First-principles data

PBEsol gives ordered Mg4Ta0.5Nb1.5O9 (P3, no. 143) a mixing energy relative to Mg4Ta2O9 and Mg4Nb2O9 in the P-3c1 structure of -0.152 meV/atom.